Calculated properties

crystal & symmetry & system & functional & remark & result \\
\hline
amorphous In-Ga oxide (In:Ga = 1:1) & - & O atom (bonded to 2 In and 1 Ga; 3.51 Å from the defect) at interstitial H (charge +1; as a hydroxyl; nearest metals In at 2.7 Å, In at 2.7 Å, Ga at 2.8 Å, In at 2.8 Å and In at 2.9 Å) & DFT (r2SCAN) & not checked against measurements; a learned potential made the glass; includes a lasting rearrangement of the glass; without the cell's charged background, about 0.2 eV higher per unit of positive charge; with the core hole its sign may differ & initial-state O 1s core-level shift (CLS) from the mean O binding energy in the defect-free film 0.12 eV; O 1s binding energy shift without final-state effects, relative to the same atom in the absence of the defect 0.28 eV \\
isolated Mo atom on Cu(100) precovered with 1/4 monolayer of C & - & - & DFT (PBEsol) & the same calculation in r2SCAN+rVV10 missed its lab check on metal adatoms; the adatom is metastable, as it's lower once it enters or rearranges the surface; the added element's arrangement is assumed & adatom adsorption energy E_ads (gas-phase atom as zero, negative if bound) -4.403 eV \\
the reaction CHC(C)O* → CC(C)O* + H* on Mo(111) & - & - & RPBE//rev-vdW-DF2 & not checked against measurements & reaction energy with each species adsorbed separately 0.46 eV \\
4H-SiC & P63mc & Ag on Si's site, on the 2b site with 4 C neighbours at a mean 1.89 Å & r²SCAN with HSE06 band edges & less sure for a partly filled d or f shell; an unsure finite-size correction; the host's gap may be too narrow & (2−/3−) charge transition level above the VBM 2.69 eV; (2−/3−) charge transition level below the CBM 0.45 eV \\
amorphous oxide with a metal composition of In:Ga:Zn = 2:1:3 & - & Zn atom (bonded to 4 O; 3.99 Å from the defect) at interstitial H (charge -1; as H on metal; nearest metals In at 1.8 Å, In at 2.5 Å, In at 2.9 Å, In at 3.2 Å and Zn at 3.3 Å) & LAK on r²SCAN geometries & such values missed their lab check; a learned potential made the glass; usually not the lowest form at this charge & C_Q(⁶⁷Zn) 25.1 MHz \\
supported Ru_2 cluster on a single layer of WSe2 & - & putative global minimum, unreacted with the surface & rev-vdW-DF2 & the same calculation in r2SCAN+rVV10 missed its lab check; rests on an intact structure that is metastable against reacting with the surface; a cluster changed between flat and heaped in this method; the flat form isn't level & energy gain per atom on clustering of isolated adatoms (positive if clustering is favorable) 0.39 eV; energy to remove one atom from the cluster as an isolated adatom 0.77 eV; formation energy per atom with respect to bulk metal 4.25 eV; cohesive energy per atom of the adsorbed cluster, including its bonding to the surface, vs. free atoms (positive = bound) 2.91 eV \\
gaseous AlEt2Cl & - & name: chlorodiethylaluminium & ωB97X-D3(BJ) & - & zero-point vibrational energy (ZPVE) 3.583 eV \\
clean TiN(100) surface & - & C atom (in C9H17HfN2; bonded to 3 H and N; one of 4 alike) of the adsorbed product of the step HfCp(NMe2)3 → Hf(C5H5)(NMe2)2* + NMe2*, areal coverage of 0.86 per square nanometer & r²SCAN on r²SCAN+rVV10 geometries & the program warned about the relaxation's electronic state; the product may have lower forms; the hole is probably overscreened in this small cell & atoms-in-molecules (AIM) charge on C with the core vacancy present and its charge counted -0.79 e; extra electrons in the adsorbate's Bader volumes with the core hole relative to the ground state (overestimate of charge transfer) 0.70 \\